Simulation summary

Crystal & Case & Theory & min. Si-O distance (centre to ligand) [Å] & Maximum Si–O distance (central atom to ligand) [Å] & Si–C distance (center to ligand) [Å] & Si–N interatomic distance [Å] & C–Si–N interatomic angle [deg] & Smallest C–Si–O valence angle [deg] \\
\hline
gaseous Si(OMe)3(dmp) & name: (3-dimethylaminopropyl)trimethoxysilane & ωB97X-D3(BJ) & 1.640 & 1.662 & 1.862 & 2.895 & 74 & 107 \\